First-principles data

## MgZn3Se3Te (space group Pmm2)
HSE06 hybrid DFT results
lowest optical-branch frequency at the BZ center (negative for an imaginary mode): 50.62 cm-1

## ordered SrTe0.25Se0.75 (space group No. 47)
r2SCAN meta-GGA results
lowest optical-branch frequency at the BZ center (negative for an imaginary mode): 60.19 cm-1
mean high-frequency relative permittivity: 4.869
n∞ (orientational average): 2.207

## Al4N3P (space group No. 8), +0.75% [010]/[100] shear strain
r2SCAN meta-GGA results
lowest optical-branch frequency at the BZ center (negative for an imaginary mode): 160.0 cm-1

## Ga3AlPAs3 (space group Pmm2), +3% biaxial strain in the (001) plane, other dimensions held
r2SCAN meta-GGA results
lowest optical-branch frequency at the BZ center (negative for an imaginary mode): 74.01 cm-1